With PBE0-D3(BJ), we obtain for gaseous BiH2(SH) a Bi-H distance (centre to ligand) of 1.789 Å, a Bi-S distance (centre to ligand) of 2.521 Å, an intrinsic atomic orbital charge on the central Bi of 0.47 e and a Bader charge on the central Bi of 0.95 e.
With PBE0-D3(BJ), we obtain for gaseous BiH2Ph a Bi-H distance (centre to ligand) of 1.788 Å, a Bi-C distance (centre to ligand) of 2.238 Å, an intrinsic atomic orbital charge on the central Bi of 0.44 e and a Bader charge on the central Bi of 0.90 e.